Task: estimate the r²SCAN result for Na₄Ru(NO₂)₆·H₂O in No. 15.
Answer: hole effective mass mh* at 13° from the (001) normal 22 m0 and valence-band hole effective mass at an angle of 13° to a 48 m0

Task: estimate the r2SCAN+U result for BaYCo₂O₅ in No. 1.
Answer: charge-current spin polarization Pj -51 %

Q: What does r²SCAN give for CdScNpO₆ in No. 163?
A: The electric field gradient Vzz at Np is 33.7 ×10²¹ V/m², the Np quadrupolar asymmetry parameter ηQ is 0.00, the electric field gradient Vzz at O is 3.56 ×10²¹ V/m², the O quadrupolar asymmetry parameter ηQ is 0.57, the O quadrupolar coupling constant CQ (absolute value) is 2.20 MHz and the maximum oxygen nuclear quadrupole resonance (NQR) frequency is 0.625 MHz.

Q: What does HSE06 give for Cs₄AgI₃ in No. 65?
A: The calculated smallest direct band-gap energy Eg,dir is 2.68 eV, the calculated fundamental gap including spin–orbit effects is 2.66 eV and the calculated direct band gap with SOC is 2.68 eV.

Q: What does r²SCAN give for Mn4CoIrSi2 in P-4m2?
A: The ε2 at 0.5 eV excluding the intraband (Drude) term is 32, the ε2 at 0.75 eV excluding the intraband (Drude) term is 28, the ε2 at 1 eV excluding the intraband (Drude) term is 22, the ε2 at 1.25 eV excluding the intraband (Drude) term is 23, the ε2 at 1.5 eV excluding the intraband (Drude) term is 25 and the ε2 at 2 eV excluding the intraband (Drude) term is 19.

Q: What does r²SCAN give for Na₂₁Ba₁₄CaN₆ in No. 12?
A: The Ba 5d projected DOS at the Fermi level (states/eV per Ba atom) is 0.46, the Ca 3d projected DOS at the Fermi level (states/eV per Ca atom) is 0.019 and the N 2p projected DOS at the Fermi level (states/eV per N atom) is 0.089.

Q: What does r²SCAN give for In₅Ge in No. 65?
A: The width of the hyperbolic frequency range is 0.00 eV and the mean imaginary dielectric constant ε₂ due to interband transitions at wavelengths of 800 to 2500 nm is 79.

Q: What does r²SCAN give for CaAg8Zn4 in I4/mmm?
A: The average Ca Bader charge is 1.44 e, the average Ag Bader charge is -0.26 e and the average Zn Bader charge is 0.15 e.

Q: What does r²SCAN give for C15 ZrW₂?
A: The ε2 at 3 eV excluding the intraband (Drude) term is 20 and the ε2 at 5 eV excluding the intraband (Drude) term is 12.

Q: What does r²SCAN give for VRuRhGe in I-4m2?
A: The mean atomic volume is 14 Å³/atom.

Task: estimate the r2SCAN+rVV10 result for BaSbTe3 in P212121.
Answer: c-axis hole effective mass 0.40 m0, hole effective mass along a 0.63 m0 and mh* along b 1.3 m0

Task: estimate the r²SCAN result for CuIn₂ in No. 15.
Answer: nearest-neighbour Cu–Cu distance 2.67 Å and minimum Cu–In interatomic distance 2.80 Å

Task: estimate the r²SCAN result for NaLiPtO₃ in No. 11.
Answer: VB1–VB2 splitting 0.00 eV

Q: What does r²SCAN give for Y₃Co₂Cu in No. 123 (remark: metallic, and in good metals electrons carry most of the heat)?
A: The Pugh ratio (K/G) is 1.75, the longitudinal speed of sound is 4.59 km s⁻¹, the transverse wave speed cT is 2.61 km s⁻¹, the average sound velocity is 2.90 km s⁻¹, the θD is 319 K and the minimal lattice thermal conductivity (k_min) is 0.74 W/(m·K).

Task: estimate the r²SCAN result for 119Sn Mössbauer spectroscopy of Ba₂AlSn₂ in No. 12.
Answer: average isomer shift relative to CaSnO₃ or SnO₂ 1.97 mm/s

Q: What does r²SCAN give for Cd₂ScTaO₆ in No. 14?
A: The electric field gradient Vzz at Ta is 7.56 ×10²¹ V/m², the Ta quadrupolar asymmetry parameter ηQ is 0.40, the Ta quadrupolar coupling constant CQ (absolute value) is 579 MHz and the maximum tantalum nuclear quadrupole resonance (NQR) frequency is 122 MHz.